First-principles data

Task: estimate the r²SCAN result for CoPtNi in P3m1.
Answer: net magnetic moment μ 0.99 μB/atom

Task: estimate the GGA-PBE result for the (110) surface of tetragonal CrAu4 in I4/m, No. 87 (t_film = 4.6 Å).
Answer: calculated band-gap energy 0.00 eV

Q: What does PET-MAD-S 1.6 (machine-learned potential) give for In2BN3 in Cmc21?
A: The bulk modulus B is 203 GPa.

Task: estimate the PET-MAD-S 1.6 (machine-learned potential) result for CuPt-ordered Ga0.5Al0.5As.
Answer: volume 22.9 A^3/atom

Task: estimate the GGA-PBE result for P substituting for Te in WHfS2Te2 in P-6m2 (1 in 8) (remark: doubtful: it includes the strain energy of another functional's geometry).
Answer: ΔE_sub 0.15 eV

Task: estimate the revPBE+D3 result for a sheet of Sb2Te3 in R-3m (3 layers).
Answer: conduction-band effective mass 0.09 mₑ

Q: What does WC give for the (001) surface of monoclinic ordered Zr0.5Ti0.5O2 in P2/c, No. 13 (t_film = 12.7 Å)?
A: The E_vac − E_CBM is 3.64 eV.

Task: estimate the GGA-PBE result for monoclinic In4AlGaN6 in Cm, No. 8.
Answer: conduction-band effective mass 0.06 mₑ

Task: estimate the GGA-PBEsol result for cubic FeAg3 in Pm-3m, No. 221 (remark: not the ground state).
Answer: E_form 0.39 eV per atom

Q: What does GLLB-SC give for BiSbSe3 in C2/m?
A: The calculated minimum direct band gap is 0.609 eV.

Q: What does r²SCAN give for the (110) surface of TiSiGe in F222 (6.4 Å film) (remark: doubtful: it includes the strain energy of another functional's geometry)?
A: The specific surface energy is 1.54 J/m2.

Task: estimate the r²SCAN result for the (11-20) surface of wurtzite MgTe (t_film = 6.9 Å).
Answer: E_vac − E_CBM 2.83 eV

Task: estimate the GGA-PBE result for the (100) surface of tetragonal LaSi2NbO8 in I-4m2, No. 119 (t_film = 6.9 Å).
Answer: E_vac − E_CBM 4.77 eV

Q: What does PBE+rVV10L give for a Ga atom occupying a Ge lattice site (Ga_Ge) (site 3 of 9) in monoclinic ordered Ge0.9Si0.1 in Cm, No. 8 (sublattice concentration 1/27) (remark: doubtful: it includes the strain energy of another functional's geometry)?
A: The ΔE_sub is 0.11 eV.

Q: What does GGA-PBEsol give for a neutral vacant Rh site (Vac_Rh) in orthorhombic Ru2RhNiAl4 in Pmm2, No. 25 (supercell size: 32 atoms, reference: pure elements)?
A: The ΔE_f is 2.52 eV.

Q: What does GGA-PBE give for the (11-20) surface of rhombohedral GaAl4As3Sb2 in R3m, No. 160 (t_film = 4.2 Å)?
A: The specific surface energy is 0.45 J/m2.

Q: What does GGA-PBE give for the (11-20) surface of NiFe in P-6m2 (7.4 Å film) (remark: doubtful: it includes the strain energy of another functional's geometry)?
A: The specific surface energy is 2.45 J/m2.

Q: What does GGA-PBEsol give for monoclinic MgZnCd2O4 in Pm, No. 6?
A: The E_form is -1.55 eV per atom.

Q: What does GGA-PBE give for a Si atom occupying a P lattice site (Si_P) in rhombohedral ordered InP0.5Sb0.5 in R3m, No. 160 (14.3% Si doping)?
A: The D(E) averaged from about 0.4 eV below to about 0.4 eV above E_F is 0.148 states/eV per atom.

Q: What does PET-OMat-S (machine-learned potential) give for HfZrCrN3 in I4mm?
A: The frequency of the lowest Γ-point optical mode (negative values denote imaginary frequencies) is 127.9 1/cm.

Task: estimate the LDA result for the (11-20) surface of rhombohedral HfNbCN in R3m, No. 160 (t_film = 6.3 Å).
Answer: mean NN distance 2.099 Å, film thickness measured between the outermost atomic centers 4.725 Å and closest atom–atom distance 2.055 Å

Q: What does rev-vdW-DF2 give for tetragonal Sc2Hf2CuAg3 in I4mm, No. 107?
A: The volume is 19.1 A^3/atom.

Q: What does MACE-MPA-0 (machine-learned potential) give for the (001) surface of monoclinic AuAg3 in C2/m, No. 12 (t_film = 14.7 Å)?
A: The specific surface energy is 0.78 J/m2.

Q: What does GGA-PBEsol give for the (11-20) surface of trigonal In3NP2 in P3m1, No. 156 (t_film = 7.9 Å)?
A: The E_vac − E_CBM is 4.51 eV.